{"compound": "Ag2MnGeTe4", "space_group": "I-42m", "method": "r2SCAN+rVV10", "stiffness coefficient c11 [GPa]": 56.4, "stiffness coefficient c12 [GPa]": 41.5, "stiffness coefficient c13 [GPa]": 40.2, "stiffness coefficient c33 [GPa]": 58.3, "stiffness coefficient c44 [GPa]": 17.4, "stiffness coefficient c66 [GPa]": 19.3}
{"compound": "C7H6O4", "space_group": "P-1", "method": "r2SCAN+rVV10", "hole effective mass mh* at 13° to the [011] axis [m_e]": 3.3, "hole effective mass mh* at 8° to the [01−1] axis [m_e]": 4.3, "m* of holes at 10° from the normal to (100) [m_e]": 15}